Computed values

Formula  Space group  Method  Density of states within about 0.2 eV of the Fermi level [states/eV per atom]  Spin polarisation near the Fermi level [%]  Largest spin moment on one atom [μB]
GdAuSn  P6$_{3}$mc, hexagonal  HSE06 hybrid DFT  0.120  66.55  7.087